DFT results

r2SCAN meta-GGA gives an O atom (bonded to 3 In; 3.88 Å from the defect) at an O vacancy holding two H (charge +2; as one H on metal and a hydroxyl; the missing O was bonded to 4 In; nearest metals In at 2.0 Å, In at 2.3 Å, In at 2.4 Å, In at 2.9 Å and In at 4.0 Å) in In2O3 in the amorphous state (remark: not checked against measurements; a learned potential made the glass; without the cell's charged background, about 0.2 eV higher per unit of positive charge; with the core hole its sign may differ) a ΔEB(O 1s, initial state) with respect to the pristine-film O average of 0.08 eV and an initial-state ΔBE(O 1s) vs. the same atom without the defect of 0.03 eV.

r²SCAN+rVV10 gives a C atom (bonded to H and 3 F) of intact adsorbed CHF3 on clean monoclinic HfO2(001) surface (surface coverage 0.95 nm⁻²) (remark: the surface is metastable, as it has a lower form; a bond of the surface opens) a bond distance R(C–H) of 1.09 Å, a smallest bond length d(C–F) of 1.31 Å, a maximum bond distance r_max(C–F) of 1.40 Å and a height h above the top non-H atom of the adsorbate-free slab of 1.6 Å.